DFT results

SevenNet-0 (machine-learned potential) predicts that V3BaO8 (P21/m) has a mean atomic volume of 14.3 Å3/atom.

PET-MAD-S 1.6 (machine-learned potential) predicts that InAlGa6SrBa (Imm2) (+1% equibiaxial strain in (010)) has a mean atomic volume of 23.2 Å3/atom.